First-principles data

Crystal; Space group; Theory; Average distance between K and its 8 nearest neighbours [angstrom]; Average distance between Rb and its 8 nearest neighbours [angstrom]
ordered Rb1.5K0.5N2F; #8; r²SCAN; 2.868; 2.963